Calculated properties

compound & symmetry & functional & lowest optical-branch frequency at the BZ center (negative for an imaginary mode) [cm-1] \\
\hline
Sc2Ga3AlN6 & Cmmm & PET-OMat-S (machine-learned potential) & 71.27 \\
Ti$_{2}$Pt$_{3}$Se$_{10}$ & C2/m & rVV10 & -75.36 \\
InSbSe$_{2}$ & R$\bar{3}$m & PET-OMAD-S (machine-learned potential) & 64.48 \\
Cr$_{2}$RhN & R3m & PBEsol & 143.1 \\
Au3Sn2Bi & P21/m & PBEsol & 23.78 \\
Ag$_{3}$Cu$_{4}$ & Cm & PET-OMAD-S (machine-learned potential) & 81.63 \\
PbSn$_{5}$Te$_{6}$ & C2/m & PBEsol & 32.62 \\
Cu$_{5}$Ge & Cmmm & PET-MAD-S 1.6 (machine-learned potential) & 130.6 \\
ZrTa$_{5}$Nb$_{4}$ & P4/mmm & PET-MAD-S 1.6 (machine-learned potential) & 34.66 \\
Fe$_{11}$Si & Cmmm & MACE-MPA-0 (machine-learned potential) & 141.7 \\
Co4PtNi2 & R3m & PBEsol & 58.59 \\
ordered Hg$_{0.5}$Zn$_{0.5}$Se & Pna2$_{1}$ & MACE-MPA-0 (machine-learned potential) & 27.00 \\
RuPtO$_{4}$ & P2$_{1}$/c & MACE-MPA-0 (machine-learned potential) & 107.4 \\
Y$_{2}$NiP & Amm2 & PBEsol & 125.5 \\
TiTaSn & I4/mmm & PET-OMAD-S (machine-learned potential) & 84.28 \\
TlInF$_{3}$ & C2/m & PET-MAD-S 1.6 (machine-learned potential) & 43.90 \\